Cr₄GaC₂As [P6̄m2] was studied in r2SCAN meta-GGA, where its N_3d(E_F) of Cr in states/(eV·Cr atom) equals 0.58, its N_4s(E_F) of Ga in states/(eV·Ga atom) equals 0.010, its N_4p(E_F) of Ga in states/(eV·Ga atom) equals 0.14, its N_2p(E_F) of C in states/(eV·C atom) equals 0.096, its N_4s(E_F) of As in states/(eV·As atom) equals 0.033 and its N_4p(E_F) of As in states/(eV·As atom) equals 0.31.